{"formula": "tetragonal Bi2IO4Tm (0 0 1) surface", "sg": "P4/mmm, No. 123", "xc": "r²SCAN+rVV10", "remark": "4f levels left out", "semilocal electron affinity [eV]": 4.98, "semilocal ionisation energy [eV]": 6.83}
{"formula": "Na6MgCl8", "sg": "Fm-3m", "case": "(100) surface", "xc": "r²SCAN+rVV10", "semilocal electron affinity [eV]": 1.21, "semilocal ionisation energy [eV]": 7.28}
{"formula": "Aurivillius-phase strontium bismuth tantalum oxide (1 0 0) surface", "sg": "Cmc21, No. 36", "xc": "r²SCAN+rVV10", "semilocal electron affinity [eV]": 5.06, "semilocal ionisation energy [eV]": 7.97, "lab value": "SrBi2Ta2O9 (Cmc21): electron affinity 3.4 eV (film, XPS)"}
{"formula": "Ca4LuO(BO3)3", "sg": "Cm", "case": "(010) surface", "xc": "r2SCAN", "remark": "from the mean of two faces 0.8 eV apart; a learned potential puts a cut that couldn't be used 0.33 J/m² lower", "semilocal electron affinity [eV]": 1.12, "semilocal ionisation energy [eV]": 6.24}
{"formula": "Pb3(PO4)2", "sg": "C2/c", "case": "(100) surface", "xc": "r2SCAN", "semilocal electron affinity [eV]": 1.76, "semilocal ionisation energy [eV]": 5.93}
{"formula": "monoclinic anhydrous sodium alum (0 0 1) surface", "sg": "C2/m, No. 12", "xc": "r²SCAN+rVV10", "semilocal electron affinity [eV]": -0.45, "semilocal ionisation energy [eV]": 6.17}
{"formula": "ZnSnAsP", "sg": "I212121", "case": "(110) surface", "xc": "r²SCAN+rVV10", "semilocal electron affinity [eV]": 4.38, "semilocal ionisation energy [eV]": 5.17}